Simulation summary

With r2SCAN, we obtain for an O vacancy with added H and OH near the interface of Si4O5N2 on Si(001) (0.3 Å into the a-Si4O5N2 from interface 1) (remark: one site in one model; a lower structure may be missing; its depth differs with its charge; not checked against measurements) a passivation reaction energy (negative if exothermic) exchanging atoms with H2 molecules and O2 molecules (Fermi level at mid-gap of Si) of -4.14 eV and a passivation reaction energy (negative if exothermic) from H2O (Fermi level at mid-gap of Si) of -1.66 eV.
With r2SCAN, we obtain for an O vacancy with added H and OH near the interface of nitrided SiO2 on the polar faces of 4H-SiC (0.9 Å into the amorphous SiO2 from interface 1, the Si face, (0001), of 4H-SiC against nitrided SiO2) (remark: one site in one model; a lower structure may be missing; not checked against measurements) a passivation reaction energy (negative if exothermic) exchanging atoms with H2 molecules and O2 molecules (Fermi level at mid-gap of 4H-SiC) of -4.66 eV and a passivation reaction energy (negative if exothermic) from H2O (Fermi level at mid-gap of 4H-SiC) of -2.17 eV.